Calculated properties

Within CCSD(T)//ωB97X-D3(BJ), gaseous SeHMe (name: hydrido(methyl)selenium) is found to have a vertical ionization energy of 9.01 eV.